Computed values

amorphous Ga-Zn-O with Ga:Zn = 5:1, Ga atom (neighbours O at 1.87, 1.93, 1.96 and 2.05 Å; H at 1.63 Å; nearest metal Ga at 2.88 Å; 1.63 Å from the defect) at an O vacancy with one H 2.1 Å away (charge -1; as H on metal; the missing O was bonded to 3 Ga; the metals nearest to the vacant site are Ga at 1.5 Å, Ga at 1.7 Å, Ga at 2.5 Å, Ga at 3.5 Å and Zn at 3.5 Å)
functional: HSE06 ΔSCF on r2SCAN geometries
remark: not checked against measurements; a learned potential made the glass; metals trap two of the electrons; without the cell's charged background, about 0.2 eV higher per unit of positive charge
ΔBE(Ga 2p) relative to the Ga mean in the defect-free film: -0.22 eV

amorphous In-Ga-Zn oxide (In:Ga:Zn = 2:3:1), Ga atom (neighbours O at 1.84, 1.87, 1.88 and 1.90 Å; nearest metal Ga at 2.96 Å), defect-free, quenched sample 4
functional: HSE06 ΔSCF on r2SCAN geometries
remark: not checked against measurements; a learned potential made the glass
ΔBE(Ga 2p) relative to the Ga mean in the defect-free film: 0.37 eV

amorphous Ga-Zn oxide (Ga:Zn = 1:1), Ga atom (neighbours O at 1.84, 1.89 and 1.90 Å; H at 1.55 Å; nearest metal Ga at 2.90 Å; 1.55 Å from the defect) at an O vacancy holding one H (charge +1; as H on metal; the missing O was bonded to 3 Ga; nearest metals Ga at 1.9 Å, Ga at 2.4 Å, Ga at 2.8 Å, Zn at 2.9 Å and Zn at 3.4 Å)
functional: LAK ΔSCF on r2SCAN geometries
remark: not checked against measurements; a learned potential made the glass; without the cell's charged background, about 0.2 eV higher per unit of positive charge
ΔBE(Ga 2p) relative to the Ga mean in the defect-free film: -0.18 eV

SiO$_2$/GaN(1$\bar{1}$00) stack, Ga atom (bonded to 3 N at 1.85 to 1.88 Å; 2.3 Å from the defect's centre; 1.0 Å into the GaN from the interface) at a Ga dangling bond (backed by three N) with added H (charge +2; 0.3 Å into the amorphous SiO2 from the interface) in a stack
functional: HSE06 ΔSCF
remark: atoms' shifts narrowly missed their lab check; one small model of the interface; the passivant doesn't stay bonded at the defect; a bond of the stack has broken; the defect has rebonded away from its first site
XPS binding-energy shift of Ga 2p from the same atom's defect-free value: 2.62 eV